First-principles data

Task: estimate the DFT-LDA result for Cd4TeSe3 [Cm] (remark: doubtful: it includes the strain energy of another functional's geometry).
Answer: ΔH_mix relative to CdSe (P63mc) and CdTe (P63mc) 12.40 meV atom⁻¹